Calculated properties

a-InGaZnO₄ (cooling rate 270 K/ps), Ga atom (bonded to 4 O at 1.84 to 1.91 Å), defect-free, quenched sample 6 by LAK on r2SCAN geometries (remark: such values missed their lab check; a learned potential made the glass) -> C_Q(⁷¹Ga) 13.6 MHz
the reaction HCOOH* + Br* → HCOO* + HBr* on Mo(110) precovered with 5.3 Br per nm², 1.12 nm² cell by harmonic transition-state theory on r2SCAN+rVV10//rev-vdW-DF2 (remark: the same calculation in rev-vdW-DF2 missed its lab check on clean surfaces' barriers; the layer rearranges into a higher form than its reference, and a lower one may exist) -> base-10 logarithm of the per-site forward rate constant in s⁻¹ at 200 °C and unit coverages -0.6, base-10 logarithm of the per-site forward rate constant in s⁻¹ at 300 °C and unit coverages 1.8, base-10 logarithm of the per-site forward rate constant in s⁻¹ at 400 °C and unit coverages 3.5, log10 of the reverse rate constant in s⁻¹ at 300 °C, per site at unit coverages 9.6
O⁻ production by DEA to gas-phase CF₃O with CF₃ as the neutral fragment, parent molecule: trifluoromethoxy radical by PBE0-D3(BJ)//ωB97X-D3(BJ) (remark: not checked against measurements) -> thermodynamic threshold (T = 0 K) 2.80 eV
an N vacancy near the interface of pseudomorphic Al0.5Ga0.5N on GaN(0001), 1.0 Å into the Al0.5Ga0.5N from interface 1, the Ga face, (0001), of GaN against Al0.5Ga0.5N, at a site bonded to 1 Al + 3 Ga by HSE06 (remark: one site in one model; a metastable level; this method missed its lab check) -> defect transition level above the valence band of GaN for charge +2 → +1, without lattice relaxation after the transition 1.41 eV, energy gained by relaxing the defect in charge state +1 from the geometry of charge state +2 0.98 eV, mass-weighted structural difference between the equilibrium geometries in charge states +2 and +1 3.6 amu^½ Å